First-principles data

DFT-r2SCAN run on sinoite (Si2ON2), substitutional fluorine on the oxygen site (F_O) (remark: this charge state isn't settled) finished: d_min(F–Si), q = -2 = 1.79 angstrom, fluorine displacement from the lattice site in the -2 charge state = 1.59 angstrom
DD-RSH-CAM run on zinc-blende Ge0.5Si0.5, substitutional fluorine on the germanium site (F_Ge) finished: d_min(F–Si), q = +1 = 1.60 angstrom, fluorine displacement from the lattice site in the +1 charge state = 0.93 angstrom, d_min(F–Si), q = 0 = 1.59 angstrom, fluorine displacement from the lattice site in the 0 charge state = 1.04 angstrom, d_min(F–Si), q = -1 = 1.61 angstrom, fluorine displacement from the lattice site in the -1 charge state = 1.28 angstrom